{"compound": "NiAl (nickel monoaluminide)", "space_group": "Pm-3m, #221", "system": "C-O pair (both atoms off-center substitutionals on Ni sites), CsCl-type structure, 108-site supercell, pair separation 2.76 Å (ideal site separation 2.86 Å), 2 shared host neighbours, C coordinated by 1 Ni and 4 Al, O by 4 Al and 1 Ni", "method": "RPBE on rescaled r²SCAN geometries", "remark": "not checked against measurements; the lone C has another site of nearly the same energy; may include binding to the vacancies beside the guests", "binding energy (positive for attraction) [eV]": 0.368}
{"compound": "Nb (columbium)", "space_group": "Im-3m, #229", "system": "pair of hydrogen and nitrogen interstitials, supercell: 108 sites, separation: 2.58 Å, shared host neighbors: 2, Nb neighbors: 4 for H, 6 for N", "method": "DFT (r2SCAN)", "remark": "not checked against measurements; the interaction reaches far, so further shells and periodic images may matter", "binding energy (positive for attraction) [eV]": -0.106}
{"compound": "NiSi (nickel monosilicide)", "space_group": "Pnma, #62", "system": "defect complex of Al_Si with off-centre N_Ni, MnP-type structure, 96-site supercell, pair separation 1.89 Å, ideal site separation 2.31 Å, 1 shared host neighbour(s), N coordinated by 2 Si and 1 Ni", "method": "PBEsol on rescaled r²SCAN geometries", "remark": "not checked against measurements; may include binding to the vacancy beside N; the interaction reaches far, so further shells and periodic images may matter", "binding energy (positive for attraction) [eV]": 0.276}
{"compound": "Cu (copper)", "space_group": "Fm-3m, #225", "system": "pair of substitutional Ta and S atoms on the Cu sublattice, 108-site cell, d_pair = 4.56 Å, site-to-site distance 4.37 Å, 2 host neighbors in common", "method": "PBEsol on rescaled r²SCAN geometries", "remark": "the same calculation in r2SCAN missed its lab check on indium's pairs in Cu and Ag; the interaction reaches far, so further shells and periodic images may matter", "binding energy (positive for attraction) [eV]": 0.060}